When P located at the Σ5 (001) twist grain boundary of fcc Cu (one segregated atom for every 0.64 nm² of boundary) is calculated with RPBE (remark: the same calculation in r2SCAN missed its lab check), the impurity segregation energy from substitutional solution in bulk copper, energetically most favourable site (negative if bound) is -0.44 eV.